DFT results

HSE06 run on RuRhNiAg (Cmm2) finished: DOS within ~0.2 eV of EF = 0.737 states/eV per atom, average vF = 4.981 10⁵ m/s